First-principles data

| Compound | Symmetry | Case | Functional | Remark | Result |
|---|---|---|---|---|---|
| ZnInGaO<sub>4</sub> (indium gallium zinc oxide) | R3m | Be dopant on a Ga site (Be<sub>Ga</sub>), ordered structure, charge state -1, phonon-carrier scattering neglected, defect concentration 1×10²⁰ cm⁻³, directionally averaged | PBEsol (partly with r²SCAN force constants) + T-matrix and Boltzmann transport | the same calculation in r2SCAN missed its lab check on dopants that give free carriers; the real, disordered material conducts heat much less well | κ<sub>L</sub> (300 K, defect mass perturbation only) 22.5 W/(m K) |
| a single Ir adatom on bare CoSi2(111), ending in a Si-Co-Si trilayer | - | - | r²SCAN+rVV10 | - | nearest-neighbor Si distance at the lowest-energy site 2.29 Å; vertical adatom height in the most favourable adsorption site, referenced to the clean surface's outermost atom 0.68 Å; Bader charge at the lowest-energy site -1.62 e; unsigned Hirshfeld spin moment of the adatom in its ground-state adsorption site 0.00 μB |
| OH-terminated amorphous SiO<sub>2</sub> (4.1 OH nm⁻²) | - | reaction O-H* + SiH3Cl → O-SiH3* + HCl, 1.45 nm² periodic slab, gas held at 10 Pa | transition-state theory on optB88-vdW//r²SCAN+rVV10 | r2SCAN+rVV10 missed its lab check on sticking probabilities; one patch of a glass that a learned potential made; the reference surface relaxed to a lower form; the slab has a lower form | log10(k_−1/s⁻¹) for the reverse step at 250 °C 1.7; log10 of the fraction of impinging molecules that react at 250 °C -8.9 |
| w-aluminum nitride | - | Ge dopant on a N site (Ge<sub>N</sub>), net magnetization 2 μB (q = +1), 1 μB (q = 0) | HISS | the carrier changes its orbital on the way; such barriers missed their lab check, and real ones can be far lower | Marcus activation energy for hole capture by the defect in charge state 0 1.08 eV |
| CH<sub>3</sub>CH<sub>2</sub>CHCH<sub>2</sub>/Rh(111) | - | - | detailed balance with unit sticking on rev-vdW-DF2 | this method missed its lab check on binding energies | log10 of the desorption rate constant in s⁻¹ at 200 °C 2.9; log10 of the desorption rate constant in s⁻¹ at 300 °C 5.4; log10 of the desorption rate constant in s⁻¹ at 400 °C 7.1 |
| monoclinic ZrO2 | P21/c | Pb on Zr's site, charge -2, atom: Pb with 7 O at 2.26 to 2.56 Å, part of the defect | r2SCAN meta-GGA | - | Pb Bader charge q (ground state) 1.44 e |
| the reaction CH3NH2* → CH2NH2* + H* on Ru(10-15) | - | - | optB88-vdW//rev-vdW-DF2 | the same calculation in rev-vdW-DF2 missed its lab check | activation energy (E<sub>a</sub>) relative to the adsorbed reactant state 0.58 eV; transition-state energy relative to the gas-phase reactant -0.98 eV |
| gaseous B(NiPr2)3 | - | - | PBE0-D3(BJ) | - | dipole moment 0.00 D; highest occupied molecular orbital (HOMO) energy -5.70 eV; calculated E<sub>LUMO</sub> − E<sub>HOMO</sub> 5.43 eV; zero-point energy (ZPE) 1560.8 kJ mol⁻¹; absolute entropy at 298 K (standard state) 715 J/(mol K); harmonic vibrational frequency of the most intense IR band 1352 cm^-1 |
| transition state for the gas-phase ligand-exchange reaction Rh(CH<sub>2</sub>CHCH<sub>2</sub>)<sub>3</sub> + AlH(CH<sub>3</sub>)<sub>2</sub> → RhH(CH<sub>2</sub>CHCH<sub>2</sub>)<sub>2</sub> + Al(CH<sub>2</sub>CHCH<sub>2</sub>)(CH<sub>3</sub>)<sub>2</sub> | - | step 2 of the 2-step singlet mechanism | ωB97X-D3(BJ) | - | imaginary frequency ν‡ (absolute value) 113 cm^-1; internuclear distance R(Rh–Al) of the additional bond between the two reactant fragments 2.59 Å; Mayer bond order for the additional inter-reactant Rh-Al bond 0.29; Hirshfeld charge of the first reactant fragment 0.15 e |
| clean (100)-oriented TiN surface | - | tricarbonyl(trimethylenemethane)ruthenium adsorbed on a full inhibitor layer of ethanethiol (bound by EtSH → C2H5S* + ½ H2; 5.0 per nm²), in-plane cell area 1.78 nm² | optB88-vdW//r²SCAN+rVV10 | not checked against measurements; its electronic state is in doubt | E<sub>ads</sub> of the molecule (negative = bound) -0.53 eV |
| CF<sub>4</sub> adsorbed on the (0001) face of β-Si<sub>3</sub>N<sub>4</sub> carrying 6.0 × 10¹⁴ cm⁻² OH and 6.0 × 10¹⁴ cm⁻² NH | - | intact molecule, surface coverage 0.67 nm^-2 | rev-vdW-DF2//r²SCAN+rVV10 | not checked against measurements; the surface is metastable, as it has a lower form | E<sub>slab</sub>+ads − E<sub>slab</sub> − E<sub>ads</sub>,free -0.19 eV |
| clean tungsten (110) surface | - | tetrakis(dimethylamido)hafnium adsorbed on a full inhibitor layer of N,N-dimethylaniline (bound by PhNMe2 → C8H10N* + ½ H2; 2.0 per nm²), 1.48 nm² periodic slab, gas held at 10 Pa | transition-state theory on optB88-vdW//r²SCAN+rVV10 | not checked against measurements; with estimated vibrations | log10 θ<sub>mol</sub>,eq (fractional, non-reactive) at 250 °C -6.0 |
| diamond cubic silicon | Fd-3m | Cr–B complex (Cr<sub>i</sub>–B<sub>Si</sub>), charge 0, spin 5/2, about C3v symmetry, nucleus: Si with 4 Si at 2.34 to 2.36 Å, 4.81 Å from the atom with the most spin, mean of 3 alike | HSE06 hybrid DFT | the isotropic part lacks core polarization | Si-29 contact hyperfine constant -4.43 MHz; anisotropic part b of the silicon-29 hyperfine interaction (where A∥ = a + 2b) -0.30 MHz |
| amorphous oxide of In and Zn in the atomic ratio 1:1 | - | In atom (neighbours O at 2.09, 2.11, 2.18 and 2.53 Å; nearest metal Zn at 3.16 Å; 2.14 Å from the defect) with the most spin in its sphere at an O vacancy (charge +1; the missing O was bonded to 3 In and 1 Zn; nearest metals In at 2.1 Å, In at 2.5 Å, Zn at 2.6 Å, In at 2.9 Å and Zn at 3.4 Å) | HSE06 on r²SCAN geometries | a learned potential made the glass; it may ionize in a larger cell; this form is never the stable one in HSE06 | s-orbital spin population in the atom's PAW sphere 0.151 electrons; p-orbital spin population in the atom's PAW sphere 0.070 electrons; l = 2 spin population in the atom's PAW augmentation sphere 0.002 electrons |
| amorphous phase of In-Ga-Zn-O with 2:2:1 cation stoichiometry | - | Ga atom (bonded to 4 O at 1.80 to 1.89 Å), quenched structure 7, no defects | LAK on r²SCAN geometries | such values missed their lab check; a learned potential made the glass | quadrupole interaction constant C_Q of the ⁷¹Ga nucleus -14.7 MHz |
| zinc-blende aluminum arsenide | F-43m | Sn dopant on an As site (Sn<sub>As</sub>), charge -1, defect conc. 1E20 cm-3, w/o free-carrier scattering | r²SCAN + T-matrix and Boltzmann transport | this method missed its lab check on dopants that give free carriers; the defect's scattering is probably a little low | lattice thermal conductivity κ<sub>L</sub> at 300 K including only the force-constant perturbation of the defect 62.0 W/(m K) |
| h-BN-like Al<sub>0.75</sub>Sc<sub>0.25</sub>N with 18.8% Ti and 6.25% compensating vacancies on the cation sublattice, constrained to be planar | - | zero pressure, one Al<sub>24</sub>Sc<sub>12</sub>Ti<sub>9</sub>N<sub>48</sub> SQS | r²SCAN+rVV10 | not checked against measurements | energy referenced to the wurtzite polymorph 18.7 meV per formula unit |
| bare Mo(110) | - | Ru atom (in O2Ru; bonded to 2 O, and to 4 Mo of the surface) of reacted RuO4 (split into ORu (on Mo) and 3 × O (on Mo)), coverage 0.89 per nm² | r²SCAN ΔSCF on r²SCAN+rVV10 geometries | not checked against measurements; other products may be lower; less sure for a transition metal in a compound | Ru 3d5/2 BE shift from Ru with 4 bonded O neighbors in RuO<sub>4</sub> vapor (WF of the adsorbate-free surface added) -11.77 eV; initial-state Ru 3d5/2 CLS vs Ru bonded to 4 O in RuO<sub>4</sub>(g), after adding Φ of the adsorbate-free surface -7.45 eV; relaxation contribution to the Ru 3d5/2 chemical shift relative to Ru bonded to 4 O in the free RuO<sub>4</sub> molecule, after addition of the adsorbate-free substrate's work function -4.32 eV |
| [RuOF<sub>3</sub>(OH)(H<sub>2</sub>O)] in aqueous solution | - | distorted octahedral, S = 0 | B3LYP-D4/C-PCM with no outer waters | - | minimum bond length r<sub>min</sub>(Ru–F) 1.892 Å; maximum bond length r<sub>max</sub>(Ru–F) 1.920 Å; ruthenium–oxo bond distance 1.614 Å; Ru–O<sub>OH</sub> distance 1.855 Å; Ru–OH₂ distance 2.308 Å |
| a-SiCN:H (39 at.% H, Si<sub>36</sub>N<sub>22</sub>C<sub>28</sub>H<sub>54</sub>) | - | reaction Si-N + H2 → Si-H + H-N of one molecule with one Si-N bond, at one 1.77 Å bond picked for a low product, with the attacked Si bonded to 1 H, 1 N and 2 C, and the leaving N to 1 H and 2 Si at angles of 114° and 121° to the bond, in the product | r²SCAN+rVV10 | the glass is a bond-switching model | Si–N distance (attacked atom to leaving atom) 4.57 Å; Si–H distance (attacked atom to the molecule's attacking atom) 1.49 Å; d(H_attacking–H_transferred) 4.04 Å; internuclear distance r from the migrating H to the leaving-group N 1.01 Å |
| Zn at the coincidence interface of Cu(111) with bcc Ta(110) | - | one solute atom per 0.78 nm², matched at 14:10 surface cells, rotated by 10.2°, Ta strained by 3.1% and -2.7% | DFT (PBEsol) | not checked against measurements; an idealized interface, with no sites tried inside the Ta | solute segregation energy to the lowest-energy site from a substitutional site in bulk Cu (negative if bound) -0.07 eV |
| gas-phase dissociation AlMe(NH2)2 → Al(NH2)2 + CH3 | - | - | B2GP-PLYP-D3(BJ)//ωB97X-D3(BJ) | not checked against measurements | BDE(0 K) 3.56 eV |
| 4H-silicon carbide | - | carbon divacancy (V<sub>C</sub>–V<sub>C</sub>), kk configuration on C sites, total magnetic moment 0 μ_B for q = 0 and 1 μ_B for q = -1 | DD-r²SCAN | such values missed their lab check | vertical photoluminescence energy for electron capture at charge 0 0.58 eV; vertical photoionization energy for electron emission from charge state -1 1.52 eV; vertical emission energy for radiative hole capture at charge state -1 1.99 eV; vertical valence-band-to-defect transition energy, initial charge 0 2.92 eV |
| CH<sub>3</sub>CH(CH<sub>3</sub>)NC(CH<sub>3</sub>)NC(CH<sub>3</sub>)<sub>2</sub>O(a) → CH<sub>3</sub>CH(CH<sub>3</sub>)NC(CH<sub>3</sub>)NC(CH<sub>3</sub>)CH<sub>3</sub>(a) + O(a) on the Cu(111) facet | - | - | r²SCAN+rVV10//rev-vdW-DF2 | not checked against measurements | reaction energy with each species adsorbed separately 0.89 eV |
| gaseous WSF4 | - | name: tetrafluorosulfidotungsten | ωB97M-V without VV10//ωB97X-D3(BJ) | - | dipole moment 1.11 D |
| amorphous oxide of Ga and Zn in the atomic ratio 1:1 | - | O atom (bonded to 3 Ga; 2.84 Å from the defect) at an O vacancy holding two H (charge +2; as one H on metal and a hydroxyl; the missing O was bonded to 2 Ga and 1 Zn; nearest metals Ga at 1.7 Å, Ga at 2.1 Å, Zn at 2.2 Å, Zn at 3.3 Å and Zn at 3.5 Å) | r2SCAN meta-GGA | not checked against measurements; a learned potential made the glass; without the cell's charged background, about 0.2 eV higher per unit of positive charge; with the core hole its sign may differ | O 1s binding energy shift in the initial-state approximation, relative to the O mean in the pristine film 1.00 eV; initial-state contribution to the O 1s binding energy shift, referenced to the same atom with no defect present 0.13 eV |
| gaseous AlF3(NCMe) | - | name: (acetonitrile)trifluoroaluminium | ωB97M-V//ωB97X-D3(BJ) | - | cation relaxation energy (E<sub>relaxed</sub> − E<sub>neutral</sub> geometry) -0.91 eV |
| GaN(0001), with three F for every four top Ga atoms | - | etch step *GaF2 + *N + HF(g) + HF(g) → *GaF2-F + *N-H + HF(g) (HF splitting its H-F bond over GaF2 and N, with a second HF as the proton's relay), 1.05 nm² slab cell | HSE06-D3(BJ)//r²SCAN+rVV10 | not checked against measurements; other bonds change too; the polar slab has an unscreened field; the product isn't quite the equation's | reaction energy from the separated reactants to the separated products -0.26 eV; energy of the adsorbed product state with respect to the separated reactants -0.56 eV; E<sub>des</sub>(product) 0.31 eV |
| CH3CH(CH3)NCCH2 adsorbed on Al/Ni-terminated NiAl(110) | - | - | optB88-vdW//rev-vdW-DF2 | the same calculation in rev-vdW-DF2 missed its lab check on binding energies | adsorption Gibbs free energy ΔG<sub>ads</sub>(T, p) at T = 200 °C and p = 10 Pa, harmonic approximation -0.37 eV; adsorption Gibbs free energy ΔG<sub>ads</sub>(T, p) at T = 300 °C and p = 10 Pa, harmonic approximation -0.07 eV; adsorption Gibbs free energy ΔG<sub>ads</sub>(T, p) at T = 400 °C and p = 10 Pa, harmonic approximation 0.23 eV |
| an N dangling bond (backed by two Si) near the interface of nitrided SiO2 on Si0.75Ge0.25(110) strained to Si | - | 0.3 Å into the amorphous SiO2 from interface 2, total charge +1, reaction: N-H → bare N + H in a nearby bond | HSE06 hybrid DFT | one path at one site in one model; the atom ends bonded to another, not bare; the bonds that change differ from those named; a carrier stays in the bands, so the reacting atoms have another charge; not checked against measurements | energy of the transition state relative to the final state 2.51 eV; reaction energy, ΔE 0.73 eV |
| gas-phase reaction GaMe2(tBu) → GaHMe2 + Me2C=CH2 | - | - | PBE0-D3(BJ) | the same calculation in ωB97M-V missed its lab check | ΔH^‡(298 K), single step 141.9 kJ mol⁻¹; one-step entropy change on activation at 298 K and 1 bar -32 J/(mol K) |
| GaAs(110) (clean surface) | - | surface As atom (bonded to 3 Ga, and to Si of the adsorbate; 0.4 Å below the adsorbate-free surface's top heavy atom) beside reacted SiCl4 (split into Cl3Si (on As) and Cl (on Ga)), θ = 0.74 nm⁻² | r²SCAN ΔSCF on r²SCAN+rVV10 geometries | its lab check passed, but had no case like this; its calibration, in a metal, may not carry over; other products may be lower | As 3d5/2 BE (vs. E<sub>vac</sub> of the adsorbate-free surface, one-point calibration to experiment) 46.34 eV |